Calculations on the reaction CH3OH* → CH2OH* + H* on Ru(0001) precovered with 11.8 F per nm² (1.02 nm² cell) with r²SCAN+rVV10//rev-vdW-DF2 (remark: the same calculation in rev-vdW-DF2 missed its lab check on clean surfaces' barriers; the barrier may be too high, as the path starts above the reactants' lowest state; any barrier to entering the layer is left out) yield an energy of the transition state relative to the gas-phase reactant of 0.14 eV.